Simulation summary

With DFT (PBE), we obtain for orthorhombic Al3Ni2Co in Cmmm an average DOS within approximately ±0.4 eV of the Fermi level of 0.550 states/eV per atom, a spin polarisation in the vicinity of the Fermi level of -2.42 % and a largest local magnetic moment (spin contribution) of 0.249 μ_B.
With DFT-LDA, we obtain for trigonal Sn3Ge5CSi3 in P3m1 an average DOS within approximately ±0.4 eV of the Fermi level of 0.083 states/eV per atom.
Calculations on a neutral Sc vacancy in cubic ScLu3S4 in Pm-3m (32-atom cell) with r2SCAN meta-GGA yield an average DOS within approximately ±0.4 eV of the Fermi level of 0.396 states/eV per atom.
Calculations on tetragonal TeSe in P4/mmm with DFT (PBEsol) yield an average DOS within approximately ±0.4 eV of the Fermi level of 0.588 states/eV per atom.
Calculations on a neutral Mg vacancy in tetragonal Sn4RuMg in I4/mcm (24-atom cell) with DFT (PBEsol) (remark: doubtful) yield an average DOS within approximately ±0.4 eV of the Fermi level of 0.267 states/eV per atom.
With DFT (PBEsol), we obtain for orthorhombic NiCoSi2 in Pmn2_1 (under -1.5% of biaxial strain in the (100) plane (on the ordered crystal's own axes)) an average DOS within approximately ±0.4 eV of the Fermi level of 0.321 states/eV per atom.
With LAK, we obtain for S substituting for N in WC-type NbN in P-6m2 (25% S) an average DOS within approximately ±0.4 eV of the Fermi level of 0.234 states/eV per atom.
With DFT-LDA, we obtain for a neutral Cu vacancy in orthorhombic Cu2CaO3 in Pmmn (24-atom cell) (remark: doubtful: the average over energy may be far from the value at the Fermi level itself, and can even change the other way) an average DOS within approximately ±0.4 eV of the Fermi level of 0.296 states/eV per atom.